DFT results

Formula	System	Functional	Remark	Result
zirconium-tungsten amorphous alloy (64 at.% Zr and 36 at.% W)	-	DFT-r2SCAN	a learned potential made the glass	density 10.050 g/cm3; mean coordination number ⟨r⟩ 12.58; mean bond distance 3.092 Å; formation energy relative to the pure elements 0.210 eV atom⁻¹
a-Hf₂Si₂N₂O₅	Ta dopant on a Hf site, ⟨…⟩ over sites	DFT-HSE06	this method missed its lab check in oxides; a learned potential made the glass	vertical CTL (+1 → 0) vs. VBM 4.19 eV; vertical CTL (+1 → 0) depth from the CBM 0.24 eV; vertical CTL (0 → +1) vs. VBM 2.19 eV; vertical CTL (0 → +1) depth from the CBM 2.19 eV; vertical CTL (-1 → 0) vs. VBM 1.91 eV; vertical CTL (-1 → 0) depth from the CBM 2.52 eV
amorphous Si71Al21Mg8 oxide	-	a learned potential	-	density 2.322 g/cm3; atomic density (N) 69.574 atoms/nm³; average cation coordination number 4.079
amorphous La54Si46 oxynitride with 23% N	-	r2SCAN+rVV10	a learned potential made the glass	density 5.002 g/cm3; modulus of elasticity 88.697 GPa; average cation coordination number 5.614; mean bond distance 2.255 Å; formation energy relative to the pure elements -2.985 eV atom⁻¹